First-principles data

[r²SCAN] CsMgTlF₄ in I4mm, #107: hole effective mass (harmonic mean over directions) = 1.264 m0
[LAK] MgMn₂P₂O₈F₂ in P1, #1, neutral Mn vacancy (site 2 of 2), 30-atom supercell, referenced to the pure elements (remark: doubtful: it includes the strain energy of another functional's geometry): energy of formation = 8.6 eV
[DD-RSH-CAM] chalcopyrite AgGaSe2 in I-42d: calculated maximum gap around the Fermi energy = 1.822 eV, calculated energy separation between the highest filled and lowest empty states = 1.822 eV; vs expt.: band gap 1.8 eV (chalcopyrite, 298 K)
[SevenNet-l3i5 (machine-learned potential)] La₆Ir₂PtNi in R3, #146, Pt-site Cu, substituted fraction x = 1/4: substitutional energy = 2.3 eV
[rev-vdW-DF2] Zr₄AuIn₃ in P4/mmm, #123: electronic density of states near the Fermi level (within about 0.4 eV) = 0.677 states/eV per atom
[r²SCAN] Ba3SrTa4Ir4 in I4mm: electronic density of states near the Fermi level (within about 0.4 eV) = 0.817 states/eV per atom, mixing enthalpy with respect to P4/nmm SrTaIr and P4/nmm BaTaIr = 2.556 meV per atom
[PBEsol] Sn3PtTe8 in P-3m1: calculated electronic band gap = 0.0 eV
[rigid-ion Morse (force field)] theta-aluminium oxide, (100)-oriented surface, film thickness 5.7 Å: surface energy γ = 1.7 J m-2; vs expt.: Al2O3 (phase not stated): mean surface energy 0.905 J/m² (face)
[HSE06] Mg₂Hg₄Se₅S in P1, #1: cell volume per atom = 28 Å³ per atom
[r²SCAN] Ir₂Ni₁₀Cu₃Au in Pmmm, #47 (remark: doubtful: it includes the strain energy of another functional's geometry): formation energy = 0.1 eV per atom
[r²SCAN] NbFeB4 in P6/mmm, neutral O interstitial, 24-atom cell: greatest distance moved by any host atom = 0.363 angstrom
[r²SCAN] ScIn₂AlO₆ in R3, #146, neutral Al on the In site (site 2 of 2), 40-site supercell: average outward breathing displacement of the defect's nearest neighbours = -0.176 angstrom, greatest distance moved by any host atom = 0.248 angstrom
[TASK] Pt₃AgGa₂ in P4/mmm, #123, (110)-oriented surface, film thickness 8.1 Å: electronic density of states near the Fermi level (within about 0.2 eV) = 0.318 states/eV per atom
[HSE06] ZrRhNiIn in F4̄3m, #216, In-site Ag, substituted fraction x = 1/8 (remark: doubtful: it includes the strain energy of another functional's geometry): substitutional energy = 1.2 eV
[PBEsol] BaCa3Ge2 in Pmc21 (remark: without LO-TO splitting): highest optical phonon frequency at Γ = 207 cm-1
[r²SCAN] HgZnSe₂ in P4̄m2, #115, Se-site Cl, substituted fraction x = 1/16: calculated maximum gap around the Fermi energy = 0.360 eV, calculated energy separation between the highest filled and lowest empty states = 0.000 eV
[HSE06] Mg4Co in C2/c, (001) surface, 11.7 Å film: calculated electronic band gap = 0.0 eV
[HSE12] gray tin (elemental tin), substitutional Co, substituted fraction x = 1/32 (remark: doubtful): electronic density of states near the Fermi level (within about 0.4 eV) = 0.193 states/eV per atom, spin polarisation near the Fermi level = 27.10 %, net magnetic moment of the simulation cell (spin only) = 2.112 μ_B
[PBEsol+DMFT] FeGeOS in P2₁2₁2₁, #19, (010)-oriented surface, film thickness 3.6 Å: calculated electronic band gap = 0.0 eV
[BLYP] BaPt₂Sb₂ in C2/m, #12, neutral Pt vacancy (next to 1 Pt and 4 Sb), 40-site supercell: electronic density of states near the Fermi level (within about 0.4 eV) = 0.496 states/eV per atom
[r²SCAN] Cs₂CaCd₂O₄ in C2/m, #12, O-site Se (6-fold site), substituted fraction x = 1/12: substitutional energy = 1.5 eV
[r²SCAN] MgMnAu₂ in P4/mmm, #123, (110)-oriented surface, film thickness 4.5 Å: net spin moment = 1.1 μB per atom
[SevenNet-0 (machine-learned potential)] Ti₂FeIn in P4/mmm, #123, (110)-oriented surface, film thickness 4.1 Å: surface energy γ = 1.5 J m-2
[PBEsol] Mn₄Fe₃RuNi₄Ga₄ in P4̄3m, #215: polycrystalline transverse sound velocity = 3.191 km/s, Debye temperature (elastic) = 468.8 K